{"formula": "β-Ga2O3", "sg": "C2/m, no. 12", "case": "pair made of a N-for-O substitution and a Li-for-Ga substitution (N_O–Li_Ga), charge +1, spin 1, on the Ga site with 4 O at a mean 1.84 Å and the O site with 3 Ga at a mean 1.91 Å, about C1 symmetry, nucleus: Ga with 5 O at 1.92 to 2.04 Å and 1 N at 2.20 Å, 2.2 Å from the atom with the most spin", "xc": "r2SCAN on HSE06 geometries", "remark": "the isotropic part lacks core polarization; in a test radical the isotropic part was over 25% off the all-electron value", "A_iso(⁶⁹Ga) [MHz]": 43.1, "dipolar hyperfine coupling T(⁶⁹Ga) (A∥ = A_iso + 2T) [MHz]": 8.01}
{"formula": "zincblende GaP", "case": "antisite Ga on the P sublattice (Ga_P), charge -1, spin 1/2, about Cs symmetry, nucleus: Ga with 4 Ga at 2.35 to 2.52 Å, part of the defect and with the most spin", "xc": "r2SCAN on HSE06 geometries", "remark": "the isotropic part lacks core polarization; in a test radical the isotropic part was over 25% off the all-electron value", "A_iso(⁶⁹Ga) [MHz]": -92.3, "dipolar hyperfine coupling T(⁶⁹Ga) (A∥ = A_iso + 2T) [MHz]": 85.5}
{"formula": "wurtzite GaN", "case": "Au interstitial (Au_i), charge +2, spin 1/2, about Cs symmetry, nucleus: Ga with 4 N at 1.95 to 1.98 Å, 2.75 Å from the atom with the most spin", "xc": "DD-PBE0 on HSE06 geometries", "remark": "the isotropic part lacks core polarization", "A_iso(⁶⁹Ga) [MHz]": -14.3, "dipolar hyperfine coupling T(⁶⁹Ga) (A∥ = A_iso + 2T) [MHz]": 0.61}
{"formula": "zincblende GaAs", "case": "Pd-for-Ga substitution (Pd_Ga), charge 0, spin 3/2, about Td symmetry, nucleus: Ga with 4 As at 2.45 Å, 6.94 Å from the atom with the most spin, mean of 12 alike", "xc": "HSE", "remark": "the ground state is unsure; the isotropic part lacks core polarization", "A_iso(⁶⁹Ga) [MHz]": -2.67, "dipolar hyperfine coupling T(⁶⁹Ga) (A∥ = A_iso + 2T) [MHz]": -0.07}
{"formula": "InGaZnO4", "sg": "P2/m, no. 10", "case": "W-for-Ga substitution (W_Ga), Ga and Zn ordered in rows, charge +2, spin 1/2, about Cs symmetry, nucleus: Ga with 4 O at 1.87 to 1.92 Å, 3.26 Å from the atom with the most spin", "xc": "r2SCAN on HSE06 geometries", "remark": "sensitive to the k-mesh; the isotropic part lacks core polarization; in a test radical the isotropic part was over 25% off the all-electron value", "A_iso(⁶⁹Ga) [MHz]": 258, "dipolar hyperfine coupling T(⁶⁹Ga) (A∥ = A_iso + 2T) [MHz]": 4.57}